crystal  system  functional  remark  energetically favored charge state [e]
interstitial Ir in amorphous Al2SiO5  Fermi level at the middle of the band gap  DD-PBE0 on r2SCAN geometries  not checked against measurements; a learned potential made the glass  1
amorphous SiOₓ (x = 1.75) containing one interstitial Ga atom  Fermi level at the middle of the band gap  r2SCAN  not checked against measurements; the glass is a bond-switching model  1
interstitial Be in fluorinated silica glass (SiOF) containing 7% F  Fermi level at the middle of the band gap  r2SCAN  not checked against measurements; the glass is a bond-switching model; no lower charge was tried  0.00
single Nb atom inserted into an amorphous SiCN:H network with 39 at.% H  Fermi level at the middle of the band gap  PBEsol on r2SCAN geometries  not checked against measurements; the glass is a bond-switching model; no lower charge was tried  0.00